Calculations on Ni13O20 in No. 2 with r²SCAN+U yield a volumetric mass density of 5.94 g/cm3.
Calculations on HoCuO3 in Pnma with r²SCAN+U (remark: 4f levels left out) yield a calculated smallest valence-to-conduction band separation at the same k-point of 1.21 eV and a calculated band gap with SOC of 1.04 eV.
With DFT-HSE06, we obtain for TlMgSb in No. 129 a calculated smallest valence-to-conduction band separation at the same k-point of 1.23 eV.
Calculations on a (110)-oriented surface of CF4 in No. 217 with r²SCAN+rVV10 yield a surface energy per unit area of 0.07 J/m².
With r²SCAN+rVV10, we obtain for Cu4S5 in No. 160 an atomic volume of 16.8 Å^3/atom.
With r²SCAN+rVV10, we obtain for Be13Cu2Te14 in No. 6 a compression modulus of 61 GPa.
Calculations on a (103)-oriented surface of AlRu4Ge3 in No. 123 with DFT-r2SCAN yield a surface energy per unit area of 1.84 J/m².
Calculations on InAuMgS3 in No. 160 with HSEsol yield a formation energy per atom of -0.83 eV per atom.